DFT results

Calculations on a surface Rh atom (bonded to H and 9 Rh; level with the adsorbate-free surface's top heavy atom; one of 6 alike) beside reacted SiH3(NMe2) (split into C2H6NSi (on Rh) and 3 × H (on Rh)) on bare Rh(111) slab (1.01 nm⁻² coverage) with RPBE ΔSCF on r²SCAN+rVV10 geometries (remark: its lab check passed, but had no case like this; other products may be lower) yield a core-level Rh 3d5/2 binding energy (from the Fermi level, calibrated to one measured line) of 306.83 eV and a core-level Rh 3d5/2 binding-energy shift (relative to the substrate's own line) of -0.39 eV.